Calculated properties

ZnGaAlSO3 (P1) | HISS | longitudinal speed of sound in a polycrystal: 6.257 km/s | transverse speed of sound in a polycrystal: 3.325 km/s | elastic Debye temperature: 458.0 K